[r²SCAN] tetragonal CaLa4Al5 in No. 123: ρλ figure of merit along the worst transport axis = 38.4 ×10⁻¹⁶ Ω m²
[r²SCAN] tetragonal ZrCoGe in No. 129: ρλ figure of merit along the worst transport axis = 44.2 ×10⁻¹⁶ Ω m², transport spin polarization P_t = 31 %